- indium gallium oxide (amorphous, 2 In per 1 Ga), O atom (bonded to 2 In and 1 Ga; 2.89 Å from the defect) at an O vacancy (charge 0; the missing O was bonded to 2 In and 1 Ga; nearest metals Ga at 1.6 Å, In at 2.0 Å, In at 2.6 Å, In at 3.1 Å and In at 3.4 Å): r2SCAN meta-GGA (remark: such values missed their lab check; a learned potential made the glass) ¹⁷O quadrupole coupling constant (C_Q) 6.09 MHz, EFG tensor asymmetry 0.08
- a-In–Ga–Zn–O with cation ratio In:Ga:Zn = 5:1:6, metal atom (of those within 4 Å) whose 1s level changes most at interstitial H (charge +1): LAK ΔSCF on r2SCAN geometries (remark: not checked against measurements; a learned potential made the glass; some sites include a lasting rearrangement of the glass) 1-standard-deviation spread of the In 3d XPS chemical shift over the 13 sites at which that atom is indium 0.29 eV
- a-ZrO2-coated a-Al2O3, Zr atom (bonded to 6 O at 2.07 to 2.29 Å; 2.1 Å from the defect's centre; 4.8 Å into the amorphous ZrO2 from the other interface) at an O vacancy (charge 0; 5.5 Å into the amorphous ZrO2 from the interface) in a stack: PBEsol ΔSCF on HSE06 geometries (remark: atoms' shifts narrowly missed their lab check; one small model of the interface) Zr 3d core-electron binding energy shift (ΔCEBE), zeroed at the interior average of the amorphous ZrO2 film without the defect -1.09 eV, initial-state Zr 3d CLS vs. the mean line of the defect-free a-ZrO2 interior -0.56 eV, final-state relaxation component of the zirconium 3d photoemission shift from the average line inside the amorphous ZrO2 before the defect is introduced -0.53 eV
- copper (Cu) (Fm-3m, No. 225), isolated 3.1 nm thick (111) slab, 15 atomic layers, with 9 O atoms/nm² adsorbed in an ordered layer on the top face, 300 K, current along [1-21]: RPBE on rescaled r2SCAN geometries (remark: not checked against measurements; functionals differ widely on its moments) ballistic electrical conductance per unit width with a rigid -0.2 eV shift of the Fermi level 35.4 G₀/nm, ballistic electrical conductance per unit width with a rigid -0.1 eV shift of the Fermi level 35.5 G₀/nm, ballistic electrical conductance per unit width with a rigid +0.1 eV shift of the Fermi level 35.6 G₀/nm, ballistic electrical conductance per unit width with a rigid +0.2 eV shift of the Fermi level 34.3 G₀/nm
- wurtzite gallium(III) nitride (P63mc, No. 186), F-H pair (F_i–H_i), net spin 1 μB at charge +1 and 0 μB at charge 0, in a metastable form at charge 0: DD-r2SCAN (remark: the same atoms are lower as another defect; such values missed their lab check) Eem^vert (e⁻ capture, initial q = +1) 0.94 eV, vertical excitation energy from the VBM to the defect level, initial charge state +1 2.75 eV
- aqueous Si-N bond scission in Si(NHSiH3)2(OH)-NHSiH3 (a cluster representing silicon nitride) by H3PO4 in the presence of H3O⁺, 3 further explicit waters, etchant at 1 mol/L, its parts already together, associative path: ωB97M-V/C-PCM//B3LYP-D4 (remark: this method missed its lab check) complexation free energy at 25 °C (reactant complex minus separated reactants) 28.2 kJ mol⁻¹, first transition-state free energy referenced to the reactants at infinite separation (silicon–oxygen bond formation, 25 °C) 59.6 kJ mol⁻¹, ΔG(INT1, adduct) at 25 °C relative to separated reactants 29.6 kJ mol⁻¹, G_rel of intermediate 2 (adduct, 25 °C, reference: reactants at infinite separation) 1.3 kJ mol⁻¹, G_rel of the 2nd TS (H transfer, 25 °C, reference: reactants at infinite separation) 13.1 kJ mol⁻¹, Gibbs free energy of the third intermediate (adduct) relative to the separated reactants at 25 °C 4.5 kJ mol⁻¹
- the reaction CO2* → CO* + O* on Si-terminated ZrSi2(021) (axes c < a < b): harmonic transition-state theory on optB88-vdW//rev-vdW-DF2 (remark: the same calculation in rev-vdW-DF2 missed its lab check on barriers) log10(kf/s⁻¹) at 200 °C 9.8, log10(kf/s⁻¹) at 300 °C 10.4, log10(kf/s⁻¹) at 400 °C 10.8, log10(k_rev/s⁻¹) at 300 °C, per site at unit coverages -1.4, log10 of the reactive uptake coefficient per gas-surface collision at T = 300 °C -0.1
- rhodium monosilicide (RhSi) (Pnma, No. 62), Ti diffusing interstitially, axes b < a < c: optB86b-vdW on r2SCAN geometries (remark: not checked against measurements) migration energy along [010] 0.37 eV, Em in the (100) plane 0.74 eV, activation energy for migration in three dimensions 1.12 eV, transition-state solution energy of Ti, highest saddle, vs. elemental bulk Ti 2.89 eV
- Ruddlesden-Popper phase Ca5Hf4O13, stress-free, space group Cmc21, the ideal Ruddlesden-Popper cell's axes a ≤ b: DFT-LDA (remark: not checked against measurements) mean metal–anion–metal bridging angle between octahedra 145.3 degrees, max(abs(α − 90°), abs(β − 90°), abs(γ − 90°)) 1.9 degrees
- W(110)/m-HfO2(010)/W(110) stack with 5.6 extra O atoms per nm², O atom (bonded to 1 Hf at 2.06 Å and 3 W at 2.08 to 2.19 Å; 2.9 Å from the defect's centre; 1.3 Å outside the electrode's outer plane) at C on O's site (1.5 Å outside the electrode's outer plane) in a stack: LAK ΔSCF on r2SCAN geometries (remark: atoms' shifts narrowly missed their lab check; one small model of the interface; the shift's zero is unsure by a few tenths of an eV) binding-energy shift of the O 1s photoelectron line from its mean position in defect-free m-HfO2(010) at 3–5.5 Å from the metal 0.36 eV
- amorphous-phase InGaZnO4, Ga atom (with a share of the trapped electrons; neighbours O at 1.88, 1.95 and 2.03 Å; nearest metal Zn at 2.51 Å; 1.62 Å from the defect) at an O vacancy with one H 2.1 Å away (charge -1; as H on metal; the missing O was bonded to 1 Ga and 2 Zn; the metals nearest to the vacant site are Zn at 1.4 Å, Ga at 1.6 Å, Zn at 2.8 Å, Zn at 3.4 Å and Zn at 3.6 Å): LAK ΔSCF on r2SCAN geometries (remark: not checked against measurements; a learned potential made the glass; metals trap two of the electrons, and in HSE06 such forms are almost never as stable as charge +1; without the cell's charged background, about 0.2 eV higher per unit of positive charge) core-electron binding energy shift ΔCEBE of Ga 2p from the Ga mean in the defect-free film -0.72 eV
- β-Si3N4(0001) with 6.0 NH2 and 6.0 NH per nm², band of the Si-N stretch of NH2 bonded to Si (one mode per cell) at the reacting site after the step N-Hf(NH2)(NMe2)2* + NH3 → N-Hf(NH2)2(NMe2)* + HNMe2 (earlier: Hf(NMe2)4 binds at N-H and loses NMe2 as HNMe2, then NH3 replaces the grafted group's NMe2 with NH2, releasing HNMe2), 1.5 nm² cell: GGA-PBEsol (remark: not checked against measurements; another conformer than in r2SCAN+rVV10; the product may have lower forms; rough, from few k-points) IR intensity per cell summed over both in-plane directions 140 km/mol
- reaction Ni(Me-amd)2* → Ni(Me-amd)* + Me-amd* on Al/Ni-terminated NiAl(110) precovered with 2.4 Me-amd per nm², 1.64 nm² cell, Me-amd: N,N'-dimethylacetamidinate: optB88-vdW//rev-vdW-DF2 (remark: the same calculation in rev-vdW-DF2 missed its lab check on clean surfaces' barriers; the barrier may be far too high, as the path may not begin at the reactant's lowest pose; the saddle has no imaginary mode on a rigid slab; it binds differently on the clean surface) TS energy shift, covered minus clean surface, gas-referenced 1.80 eV
- cubic Y2O3 (Ia-3), Ca on Y's site next to Zr on Y's site, charge -1, spin 1/2, on the Y site with 6 O at a mean 2.28 Å and the Y site with 6 O at a mean 2.28 Å, about C1 symmetry, nucleus: Y with 6 O at 2.27 to 2.33 Å, 3.82 Å from the atom with the most spin: DD-PBE0 on HSE06 geometries (remark: hardly checked against measurements for such a metal; the orbital term is left out, and may be large; the isotropic part lacks core polarization) isotropic HFCC of ⁸⁹Y -18.1 MHz, Y-89 axial HFCC b (A∥ = a_iso + 2b) -1.20 MHz
- adsorbate-free RuAl(110), ordered monolayer of the amine C6H7N (R-NH2 → RNH2*, R = phenyl), 3.19 molecules per nm², 2 per cell: r2SCAN+rVV10 on rev-vdW-DF2 geometries (remark: not checked against measurements; r2SCAN+rVV10's magnetism here may be an artefact; a ring has leant over, and binds through its carbons) reaction energy per molecule relative to the uncoated surface and gas-phase molecules (negative = favorable) -1.68 eV
- dissociation of adsorbed SiH(CH3)3 into adsorbed SiH(CH3)2 and adsorbed CH3 on Ru(0001) bearing 2.5 acetylacetonate ligands per nm², 1.59 nm² cell, acac: acetylacetonate: harmonic transition-state theory on r2SCAN+rVV10//rev-vdW-DF2 (remark: the same calculation in rev-vdW-DF2 missed its lab check on clean surfaces' barriers; the saddle has no imaginary mode on a rigid slab; any barrier to entering the layer is left out; DFT didn't follow the whole path; an earlier saddle may be higher; may be too fast, as any rise to the separated fragments isn't counted) log10 γ (reaction probability per gas-phase collision with the surface, no blocking by the layer, 300 °C) -6.4
- indium zinc oxide (amorphous, 2 In per 1 Zn), In atom (bonded to 6 O at 2.13 to 2.25 Å), defect-free, quenched sample 8: r2SCAN with semicore states (remark: such values missed their lab check, which had only other elements; a learned potential made the glass; the sign means little, as η is near 1) ¹¹⁵In NQCC (C_Q) 165 MHz
- Ru substituting for Ni at the coincidence interface of Si-terminated NiSi2(111) with O-terminated α-quartz SiO2(0001), substituting for Ni 2.3 Å from the interface plane, one solute atom per 0.88 nm², matched at 7:4 surface cells, rotated by 19.1°, SiO2 strained by 2.4% and 2.4%: r2SCAN meta-GGA (remark: not checked against measurements; an idealized interface, with no sites tried inside the SiO2; the partner has distorted) energy change on moving the solute from a substitutional site in bulk NiSi2 to the segregation site 0.60 eV
- a bilayer of BiTeI (I-Bi-Te from the bottom) on BiTeI (Te-Bi-I from the bottom) sliding from AbC AcB to AbC BaC stacking, sites lettered from the bottom, anions in capitals: rev-vdW-DF2 (remark: not checked against measurements; sensitive to the choice of valence shells) formation energy of a shear domain wall within the FK model 0.444 eV/nm, FK-model line energy of a tensile stacking boundary 0.740 eV/nm, tensile domain wall width (Frenkel-Kontorova model) 5.09 nm
- trimethylindium on clean Re(0001), coverage 0.95 per nm², reacted: split into InCH3 (on Re) and 2 × CH3 (on Re), 2 In-C bonds opened: r2SCAN+rVV10 shortest In_ads–Re_surf bond distance 2.81 Å, shortest C_ads–Re_surf bond distance 2.31 Å
- amorphous In-Ga oxide (In:Ga = 3:1), O atom (bonded to 1 In and 2 Ga at 1.87 to 2.20 Å), defect-free, quenched sample 5: LAK on r2SCAN geometries (remark: such values missed their lab check; a learned potential made the glass) ¹⁷O quadrupole coupling constant (C_Q) 3.62 MHz
- AlTi2C (P63/mmc, No. 194), Cl diffusing interstitially: r2SCAN meta-GGA (remark: not checked against measurements; a lower path may have been missed) activation energy for migration in the (001) plane neglecting zero-point energy 1.12 eV, migration energy Em within the (001) plane including zero-point energy 1.10 eV
- c-indium sesquioxide, Ge-Mg pair (GeIn–MgIn), charge +1, spin 1/2, on the In site with 6 O at a mean 2.18 Å and the In site with 6 O at a mean 2.19 Å, about C1 symmetry, nucleus: O with 1 Mg at 2.12 Å and 2 In at 2.29 to 2.32 Å, with the most spin: r2SCAN on HSE06 geometries (remark: a lower, rearranged state exists) ¹⁷O quadrupole coupling constant -11.2 MHz, site spin magnetisation (Voronoi-cell integration) 0.673 electrons
- SiHCl3* on CO-precovered Ni-terminated δ-Ni2Si(100) (cell axes ordered b < a < c, 5.7 CO per nm²), 1.05 nm² cell: optB88-vdW//rev-vdW-DF2 (remark: the same calculation in rev-vdW-DF2 missed its lab check on clean surfaces; the layer rearranges into a higher form than its reference, and a lower one may exist; it may split as it lands) adsorption energy (negative values indicate binding) -0.69 eV
- gas-phase ligand exchange MnCp2 + AlCl3 → MnCpCl + AlCpCl2: PBE0-D3(BJ)//ωB97X-D3(BJ) (remark: not checked against measurements; a ground state's spin is unsure) enthalpy of reaction at 298 K -9.4 kJ mol⁻¹
- dissociative ionization of gas-phase ReOF4 by electron impact to give ReOF3⁺ + F + 2e⁻: CCSD(T)//ωB97X-D3(BJ) (remark: not checked against measurements; some of this molecule's thresholds have a large triples correction) thermodynamic threshold (T = 0 K) 14.36 eV
- SiO2-covered Si(001) strained by 1.5% in biaxial compression, Si atom (bonded to 4 O at 1.61 to 1.62 Å; bonded to the added O; 3.4 Å into the amorphous SiO2 from the interface) at interstitial O (charge -1; spin moment 1 μB; 4.1 Å into the amorphous SiO2 from the interface) in a stack: HSE06 hybrid DFT (remark: one small model of the interface; includes a wider rearrangement of the stack; atoms move off their sites; a lower structure may be missing) ground-state Si partial charge from intrinsic atomic orbitals 1.83 e
- Pb-substituted 4H-SiC (P63mc, 6.25% of C atoms replaced, dopant density 3.0×10²¹ cm⁻³), periodic array of neutral dopants, site beside 4 Si (hexagonal), at the undoped r2SCAN lattice, site symmetry 3m, no spin-orbit coupling: LAK on r2SCAN geometries (remark: not checked against measurements; the structure may be peculiar to so small a cell; another form is close in energy, and other methods may prefer it; the doped cell is a semimetal) calculated average energy of the lowest dopant band in the gap above the VB edge 0.08 eV, calculated low-energy edge of the first impurity band in the forbidden gap, referenced to the valence band edge -0.38 eV, calculated maximum energy of the lowest defect band in the gap above the valence band edge 0.44 eV, filling fraction of the lowest-lying in-gap impurity band 100 %, PDOS weight on Pb of the lowest in-gap impurity state 15 %, share on Pb's neighbours of the lowest impurity band in the gap 26 %
- zero-bias MIM junction of FE Hf0.5Zr0.5O2(001) (Pca2_1) with W(110) on both sides, 8 cation planes thick, ordered alloy, bcc W strained to fit the film, single domain, polarization counted from cubic fluorite, with Si in place of all the outermost cations at its top interface, polarized away from the top interface: PBEsol on r2SCAN+rVV10 geometries (remark: not checked against measurements; an interface reacted) E⊥ in the film (normal to the film plane, negative if opposing P) 0.8 MV/cm
- N-transfer step from adsorbed NHN to the Pt(111) surface, NHN* → NH* + N*: RPBE//rev-vdW-DF2 forward activation barrier from the adsorbed reactant 2.05 eV
- 3C-SiC(001) (2×1), H-covered apart from the site, reaction H(g) + CH3* → CH2* + H2(g) (abstraction by a radical) at a surface Si atom, a neighbouring Si bears H, 1.52 nm² cell: HSE06-D3(BJ)//r2SCAN+rVV10 (remark: r2SCAN+rVV10 missed its lab check on barriers; a lower path may exist; the surface has already gained unpaired spins) Ea from the adsorbed state 0.88 eV
- monoclinic HfO2 (P21/c), Y on Hf's site next to interstitial H, charge +1, spin 1/2, about C1 symmetry, nucleus: Y with 7 O at 2.16 to 2.39 Å, part of the defect, 2.39 Å from the atom with the most spin: r2SCAN on HSE06 geometries site spin magnetisation (Voronoi-cell integration) -0.004 electrons